* monoclinic hafnium oxide, Ti_Hf-N_O associate, charge 0, spin 1/2, on the O site with 3 Hf at a mean 2.08 Å, about C1 symmetry, nucleus: Hf with 6 O at 2.02 to 2.27 Å and 1 N at 2.22 Å, 2.22 Å from the atom with the most spin: r2SCAN on HSE06 geometries (remark: this charge is never the stable one) net spin on the atom (in its Voronoi cell) -0.007 electrons
* 4H-silicon carbide (space group P63mc, hexagonal), S_C-O_C associate, 4H polytype, charge +1, spin 1/2, on the hexagonal site of C and the hexagonal site of C, about C1 symmetry, nucleus: Si with 3 C at 1.83 to 1.85 Å and 1 S at 2.17 Å, 4.55 Å from the atom with the most spin: r2SCAN on HSE06 geometries (remark: probably depends on the cell's size; sensitive to the k-mesh) net spin on the atom (in its Voronoi cell) 0.011 electrons